Computed values

formula	symmetry	functional	result
SrAgSeF	P4/nmm	HSE06 + SOC	undoped Seebeck coefficient with scattering by density of states (900 K) -1079 μV/K
Cd$_{2}$SnSiAs$_{4}$	I$\bar{4}$2m	HSE06 + SOC	undoped Seebeck coefficient with scattering by density of states (300 K) -137 μV/K; undoped Seebeck coefficient with scattering by density of states (600 K) -71 μV/K; undoped Seebeck coefficient with scattering by density of states (900 K) -48 μV/K
Ba$_{5}$Sb$_{3}$F	I4/mcm	HSE06 + SOC	undoped Seebeck coefficient with scattering by density of states (600 K) 99 μV/K
BaCaMgP$_{2}$	Cmc2$_{1}$	HSE06 + SOC	undoped Seebeck coefficient with scattering by density of states (600 K) -627 μV/K